Computed values

Cl2CuFTl [I4/mcm] by r²SCAN shifted to the HSE06 gap → calculated absorption threshold measured from the band-gap energy 0.49 eV, lowest photon energy with direct absorption coefficient α<sub>dir</sub> ≥ 10 μm⁻¹ 2.82 eV, absorption coefficient at 589 nm from direct transitions 0.00 per μm, ideal solar conversion efficiency of a 0.5 micron thick PV cell without phonon-assisted absorption 8.2 %
monoclinic CuCrV<sub>4</sub>O<sub>12</sub> [C2] by r²SCAN+U shifted to the HSE06 gap → calculated absorption threshold measured from the band-gap energy 0.09 eV, lowest photon energy with direct absorption coefficient α<sub>dir</sub> ≥ 10 μm⁻¹ 1.64 eV, absorption coefficient at 589 nm from direct transitions 16 per μm, ideal solar conversion efficiency of a 0.5 micron thick PV cell without phonon-assisted absorption 29.6 %